Density: calculated and measured

### PdCl2 (Pnnm)
| source | value | notes |
|---|---|---|
| DFT-r2SCAN | 3.77 g/cm³ | calculated |
| DFT-PBEsol | 3.924 g/cm³ | calculated |
| measured | 4 g/cm³ | orthorhombic, 291 K |

### (H3O)Br·H2O (P21/c)
| source | value | notes |
|---|---|---|
| r²SCAN+rVV10 | 2.29 g/cm³ | calculated |
| measured | 2.11 g/cm³ | solid, 258 K |
| measured | 2.204 g/cm³ | single crystal, 83 K, X-ray density, X-ray diffraction |

### CsLaCdTe3 (Cmcm)
| source | value | notes |
|---|---|---|
| DFT-PBE | 5.07 g/cm³ | calculated |
| HSEsol | 5.42 g/cm³ | calculated |
| r²SCAN+rVV10 | 5.4 g/cm³ | calculated |
| DFT-r2SCAN | 5.17 g/cm³ | calculated |
| DFT-HSE06 | 5.143 g/cm³ | calculated |
| measured | 5.404 g/cm³ | orthorhombic, calculated from X-ray cell |

### wurtzite ZnO (P63mc)
| source | value | notes |
|---|---|---|
| r²SCANh | 5.75 g/cm³ | calculated |
| DFT-r2SCAN | 5.72 g/cm³ | calculated |
| DFT (LDA) | 5.907 g/cm³ | calculated |
| PBE0 | 5.67 g/cm³ | calculated |
| DFT-PBE | 5.445 g/cm³ | calculated |
| measured | 5.68 g/cm³ | zincite, specific gravity |
| measured | 5.66 g/cm³ | hexagonal |

### shandite Ni3Sn2S2
| source | value | notes |
|---|---|---|
| r²SCANh | 7.02 g/cm³ | calculated |
| r²SCAN+rVV10 | 7.08 g/cm³ | calculated |
| DFT-PBEsol | 7.168 g/cm³ | calculated |
| DFT-PBE | 6.736 g/cm³ | calculated |
| DFT-r2SCAN | 6.95 g/cm³ | calculated |
| measured | 6.97 g/cm³ | rhombohedral, calculated from X-ray cell |

### Zn(HSeO3)2·2H2O (P21/c)
| source | value | notes |
|---|---|---|
| r²SCAN+rVV10 | 3.43 g/cm³ | calculated |
| measured | 3.271 g/cm³ | calculated from lattice parameters, X-ray |

### K2NiF4-type Sr2RuO4
| source | value | notes |
|---|---|---|
| DFT-PBE | 5.806 g/cm³ | calculated |
| DFT-r2SCAN | 5.88 g/cm³ | calculated |
| DFT-PBEsol | 6.048 g/cm³ | calculated |
| revTPSS | 5.92 g/cm³ | calculated |
| measured | 5.911 g/cm³ | K2NiF4 type |

### harmunite (CaFe2O4)
| source | value | notes |
|---|---|---|
| r²SCAN+U | 4.8 g/cm³ | calculated |
| DFT-r2SCAN | 4.84 g/cm³ | calculated |
| r²SCAN+U+rVV10 | 4.84 g/cm³ | calculated |
| measured | 4.68 g/cm³ | - |
| measured | 4.81 g/cm³ | - |